Compound & Space group & Method & Remark & Hole conductivity effective mass (directional harmonic mean) [m0] \\
\hline
Lu$_2$IClBr$_4$ & P1 & r2SCAN+D3(BJ) & doubtful & 1.805 \\
Na$_2$LiTaS$_4$ & P-42m & r²SCAN & doubtful & 3.577 \\